Calculated properties

Formula; Symmetry; System; Method; Remark; Result
Hf5NbN6; R32; Ti substituting for Hf (site 2 of 2), 1 in 20; r2SCAN; -; "a-axis length 5.386 Å; unit cell dimension c 16.29 Å; ⟨d⟩ from the doped site to its 6 NNs 2.223 Å; relative variation of the volume per atom -0.705 %"
In4AlP4Sb; Cm; neutral In vacancy (site 2 of 4), 30-atom cell; SCAN+rVV10; doubtful: the moment doesn't fit the electron count, so bands are partly filled on this k-mesh; theoretical highest occupied to lowest unoccupied eigenvalue gap 0.000 eV
AuAg3; Cmcm; (001) surface, 7.1 Å film; BLYP; doubtful: the k-mesh, or the interpolation on it, may be too coarse; work function 4.45 eV
Y3Rh2AuIn3; P31m; neutral In-on-Rh antisite, 27-atom cell, from the pure elements; PBEsol; -; defect formation enthalpy ΔHf 0.53 eV
hexagonal RbLuO2; P63/mmc, no. 194; (11-20) facet, 5.1-Å-thick slab; HSE06; -; theoretical Eg 2.50 eV
rhombohedral Ag5Cu2; R-3m, no. 166; (11-20) facet, 5.6-Å-thick slab; AM05; doubtful: it includes the strain energy of another functional's geometry; surface energy 1.35 J/m^2
monoclinic ordered In0.25Al0.75P; Pc, no. 7; -; HSE06; -; "theoretical maximum bandgap in the neighbourhood of the Fermi energy 2.537 eV; theoretical highest occupied to lowest unoccupied eigenvalue gap 2.537 eV"
monoclinic SrCa3Au2O4Cl2; Pm, no. 6; -; r2SCAN; -; theoretical Eg 3.15 eV